Simulation summary

| Crystal | System | Theory | Remark | A$_{iso}$(⁶⁹Ga) [MHz] | Axial hyperfine coupling constant b of ⁶⁹Ga (with A∥ = a + 2b) [MHz] |
|---|---|---|---|---|---|
| GaN | Ni atom occupying a Ga lattice site, charge 0, spin 3/2, about C3v symmetry, nucleus: Ga with 4 N at 1.94 to 1.96 Å, 3.17 Å from the atom with the most spin, mean of 3 alike, the higher in isotropic coupling's size of 2 such | r²SCAN on HSE06 geometries | the isotropic part lacks core polarization; in a test radical the isotropic part was over 25% off the all-electron value | -4.93 | 1.09 |